First-principles data

| Compound | Space group | System | Method | Remark | Isotropic ¹H hyperfine coupling a [MHz] | Axial ¹H hyperfine coupling b (A∥ = a + 2b) [MHz] | Net spin on the atom (in its Voronoi cell) [electrons] |
|---|---|---|---|---|---|---|---|
| HfZrO4 | Pc | La on Hf's site next to interstitial H, polar orthorhombic phase, Hf and Zr in alternate (001) planes, charge +1, spin 1/2, about C1 symmetry, nucleus: H with 1 O at 0.98 Å, 1 Zr at 2.41 Å, 1 Hf at 2.47 Å and 1 La at 2.92 Å, part of the defect, 5.01 Å from the atom with the most spin | DD-PBE0 on HSE06 geometries | a lower, rearranged state exists | 0.02 | 0.47 | 0.000 |